| formula | space group | case | functional | remark | result |
|---|---|---|---|---|---|
| Ca2SiCO6 | R32, #155 | - | PBE | - | εs 8 |
| ZnCaF4 | Cmmm, #65 | Al replacing Ca (AlCa), 1-in-4 replacement | PBEsol | - | theoretical largest Eg near the Fermi energy 4.304 eV; theoretical HOMO-LUMO gap 0.000 eV |
| B33 NiZr | - | (001) surface plane, t_film = 8.0 Å | EAM (force field) | - | surface energy per unit area 2.0 J m⁻² |
| AlB2-type YB2 | P6/mmm, #191 | Cl replacing B (ClB), -1% biaxial strain in the (0001) plane, 1/16 doping | PBE | - | energy of substitution 1.1 eV |
| Cu2O | Cmme | Cl substituting for O, under +2.4% of biaxial strain in the (110) plane, 1 in 8 | LDA | doubtful: it includes the strain energy of another functional's geometry | energy of substitution 2.9 eV |
| ordered In0.2Ga0.4Al0.4P | Pm, #6 | - | PBE+D3(BJ) | doubtful | electron band mass 0.36 m_e |
| monoclinic InSe | - | ultrathin sheet, 3 layers thick | HSE06@PBE | - | ionization potential 5.8 eV |
| Fe2Mn | P-3m1, #164 | (0001) surface plane, t_film = 4.8 Å | PBEsol | - | mean NN distance 2.232 Å; geometric slab thickness excluding atomic radii 3.508 Å; shortest interatomic distance d_min 1.996 Å |
| Al2GaP2As | P3m1 | (11-20) surface, 7.9 Å film | PBE0@PBE | - | electron affinity 3.7 eV |
| ordered Mg2Si0.5Ge0.5 | R-3m, #166 | (11-20) surface plane, t_film = 9.0 Å | HSE06 | - | theoretical band gap Eg 0.9 eV |
| ordered Sn0.25Si0.75 | Cm, #8 | - | HSE06@PBE | - | theoretical band gap Eg 0.7 eV |
| CdZnSeTe | R3m | - | Stillinger-Weber (force field) | - | mean atomic volume 28 A^3/atom |